Computed values

compound & symmetry & case & method & remark & result \\
\hline
Zr$_2$ScN$_3$ & No. 164 & on the lattice of YZr2N3 & DFT (PBEsol) & without LO-TO splitting & top zone-centre optical mode 475 1/cm \\
ordered InP$_{0.25}$Sb$_{0.75}$ & No. 156 & - & r2SCAN meta-GGA & - & theoretical density 5.421 g/cm³; average nearest-neighbor distance ⟨d$_{NN}$⟩ 2.730 Å; unit-cell edge length a 4.511 Å; c lattice constant 14.87 Å; avg. NN distance at the P site (4 neighbors) 2.668 Å \\
TaHfSi$_2$C$_4$ & No. 156 & - & r²SCAN+rVV10 & - & calculated band gap 0.00 eV \\
aluminum tantalate & No. 216 & on the lattice of AlVO4 & HSE06 hybrid DFT & - & calculated direct gap E$_g$,dir 6.581 eV \\
ordered CaIn$_{1.5}$Ga$_{0.5}$Te$_4$ & No. 6 & +3.6% biaxial strain in the (010) plane & BLYP & - & total energy per atom referenced to zero strain 10.97 meV atom⁻¹; mean in-plane stress (negative in compression) 1.183 GPa \\
Ca$_6$S$_5$Se & No. 12 & - & r2SCAN meta-GGA & - & shortest Se–neighbor distance in the first coordination shell 2.912 Å; largest Se–ligand distance in the first coordination shell 2.916 Å \\
ordered Ta$_{0.5}$Nb$_{0.5}$As$_{0.5}$P$_{1.5}$ & No. 8 & - & AM05 & doubtful: it includes the strain energy of another functional's geometry & enthalpy of formation -0.70 eV atom⁻¹ \\
Pb$_3$HgS$_3$Se & No. 47 & - & PET-OMAD-S (machine-learned potential) & without LO-TO splitting & top zone-centre optical mode 193 1/cm \\
YSI & No. 59 & - & rev-vdW-DF2 & without LO-TO splitting & top zone-centre optical mode 310 1/cm \\
ordered Ta$_{0.8}$Nb$_{0.2}$ & No. 166 & - & MACE-MPA-0 (machine-learned potential) & - & elastic stiffness c44 33.88 GPa; VRH Poisson's ratio 0.421; longitudinal wave speed c$_L$ in a polycrystal 3.962 km s⁻¹; isotropic aggregate V$_S$ 1.461 km s⁻¹; Debye temperature from elastic wave velocities 187.4 K \\
GaZn$_2$Rh & No. 123 & - & HSE06 hybrid DFT & doubtful: it includes the strain energy of another functional's geometry & enthalpy of formation -0.42 eV atom⁻¹ \\
GaSn$_2$CuO$_4$ & No. 12 & - & r2SCAN meta-GGA & - & enthalpy of formation -1.35 eV atom⁻¹ \\